| Compound | Symmetry | Case | Functional | Remark | Result |
|---|---|---|---|---|---|
| Ba2SnTiO6 | Fm-3m | -3% uniaxial strain along [110] | GW (G₀W₀@PBE) | - | theoretical energy gap 4.8 eV |
| Au3Cu | Pm-3m | +1% biaxial strain in the (111) plane | DFT-PBEsol | doubtful | average DOS within approximately ±0.2 eV of the Fermi level 0.309 states/eV per atom; mean Fermi speed 8.605 10⁵ m/s; strain energy 0.949 meV/atom |
| Al4SbAs3 | Amm2 | - | MACE-MPA-0 (machine-learned potential) | - | enthalpy of formation -0.4 eV atom⁻¹ |
| TaZnAl2 | I-4m2, No. 119 | - | SevenNet-l3i5 (machine-learned potential) | - | enthalpy of formation -0.2 eV atom⁻¹ |